Calculated properties

With a mean-field microkinetic model on RPBE//rev-vdW-DF2 (worse than guessing on published processes), we obtain for thermal ALD of Mo on Mo(110) from Mo(acac)3, then SiH(CH3)3 (doses: 10 Pa for 2 s then 100 Pa for 10 s, with 5 s purges, acac: acetylacetonate) (remark: this model missed its lab check; the precursor already loosens a ligand as it lands; the model has no sink for the precursor's carbon, so any that stays limits growth; no growth of Mo, with solid C favoured; that may be false, as this functional puts deposition too far uphill) a net Mo growth per cycle (200 °C) of 0.00 atoms/nm² and a net Mo growth per cycle (300 °C) of 0.00 atoms/nm².